Calculations on Mo(CH2CHCH2)4(g) + 2 CH3CH(CH3)OH(g) → Mo(s) + 2 CH3C(CH3)O(g) + 4 CH3CHCH2(g) with ωB97M-V with measured sublimation enthalpies (remark: this method missed its lab check) yield a ΔrH(298 K) of -1.92 eV.
Calculations on the reaction Ru(acac)2(CO)2(g) + 1/9 (CH3)3CNH2(g) → Ru(s) + Hacac(g) + 16/9 CH3CCH(g) + 2 CO2(g) + 1/9 HCN(g) (Hacac: acetylacetone (enol), acac: acetylacetonate) with ωB97M-V with measured sublimation enthalpies (remark: this method missed its lab check) yield a ΔrH(298 K) of 2.70 eV.
With ωB97M-V with measured sublimation enthalpies, we obtain for the reaction 1/2 [RhCl(PF3)2]2(g) + 1/4 CH3OH(g) → Rh(s) + 2 PF3(g) + 1/4 CO(g) + HCl(g) (remark: this method missed its lab check) a ΔrH(298 K) of 0.82 eV.
Calculations on the reaction Ir(acac)3(g) + 69/4 O2(g) → Ir(s) + 15 CO2(g) + 21/2 H2O(g) (acac: acetylacetonate) with ωB97M-V with measured sublimation enthalpies (remark: this method missed its lab check) yield a ΔrH(298 K) of -74.46 eV.
Calculations on the reaction Ti(CH3)Cl3(g) + 7/4 Si2H6(g) → TiSi2(s) + 3/2 SiCl2(g) + 19/4 H2(g) + CH4(g) with CCSD(T) with measured sublimation enthalpies and rev-vdW-DF2's formation energy of the solid yield a ΔrH(298 K) of 0.01 eV.
With CCSD(T) with measured sublimation enthalpies and rev-vdW-DF2's formation energy of the solid, we obtain for the reaction Ni(PF3)4(g) + 1/3 Si3H8(g) → NiSi(s) + 4 PF3(g) + 4/3 H2(g), per Ni(PF3)4 consumed a ΔrH(298 K) of 0.48 eV.